Formula; Symmetry; Case; Theory; Remark; Result
Mg2HgZn3O6; P3m1; -; PBEsol+D3(BJ); -; heat of formation -1.72 eV per atom
Hf3V2CN4; P3m1; -; HLE17; -; magnetic moment per atom 0.30 Bohr magnetons per atom
SnGeSi8; R3m; -; PET-MAD-S 1.6 (machine-learned potential); -; heat of formation 0.07 eV per atom
CuTl3Sb2Te2; P-4m2; -; DFT (PBEsol); -; atomic volume 33.6 Å^3/atom
Nb-Mo-Zn compound Nb2MoZn; P4/mmm; -1.5% [110] uniaxial strain; DFT (r2SCAN); -; atomic volume 16.3 Å^3/atom
Co-Ni-Ga-Hg compound CoNiGaHg; Pmmm; -; DFT (PBEsol); doubtful: two programs disagree under PBEsol; enthalpy of mixing ΔH_mix from the P4/mmm end members CoNiGa2 and CoNiHg2 62.31 meV/atom
La-Sc-Ga compound LaSc2Ga3; P4/mmm; -0.8% (001) biaxial strain; hybrid DFT (HSE06); -; computed bandgap 0.00 eV
yttrium manganese gallium carbide YMn2Ga2C; P4/mmm; -1% [100] uniaxial strain; DFT (PBEsol); without LO-TO splitting; highest Γ-point phonon frequency 641 1/cm
Co-Pt-Al compound Co4PtAl5; P4/mmm; -; DFT (PBEsol); -; lowest zone-center optical phonon frequency (negative if imaginary) 62.71 1/cm
Mg-Zn-Cd compound Mg3ZnCd; Imm2; under 1 GPa; DFT (r2SCAN); -; computed bandgap 0.00 eV
Ga4PAsSb2; P-4m2; -; SevenNet-l3i5 (machine-learned potential); -; atomic volume 25.7 Å^3/atom
cesium potassium gold arsenide CsKAuAs; Ama2; same cell size and shape as RbKAuAs; DFT (PBEsol); -; lowest zone-center optical phonon frequency (negative if imaginary) 45.17 1/cm